First-principles data

Calculations on Y5Ni in C2/m, No. 12 with DFT-r2SCAN yield a mean atoms-in-molecules (AIM) charge on Y of 0.48 e and a mean atoms-in-molecules (AIM) charge on Ni of -2.41 e.
With r2SCAN+rVV10, we obtain for BaCdSbH in P4/nmm, No. 129 a mean atoms-in-molecules (AIM) charge on Ba of 1.38 e, a mean atoms-in-molecules (AIM) charge on Cd of 0.27 e, a mean atoms-in-molecules (AIM) charge on Sb of -0.94 e and a mean atoms-in-molecules (AIM) charge on H of -0.71 e.
With r2SCAN+rVV10, we obtain for C16H10O2S in P-1 a mean atoms-in-molecules (AIM) charge on C of 0.08 e, a mean atoms-in-molecules (AIM) charge on H of 0.09 e, a mean atoms-in-molecules (AIM) charge on O of -1.16 e and a mean atoms-in-molecules (AIM) charge on S of 0.22 e.
With DFT-r2SCAN, we obtain for Sc2Pd7Au3 in Fmmm, No. 69 a mean atoms-in-molecules (AIM) charge on Sc of 1.69 e, a mean atoms-in-molecules (AIM) charge on Pd of -0.31 e and a mean atoms-in-molecules (AIM) charge on Au of -0.39 e.